First-principles data

1. LiH2N (Pccn): SCAN (remark: doubtful: it includes the strain energy of another functional's geometry) energy relative to the I-4 structure 23.79 meV/atom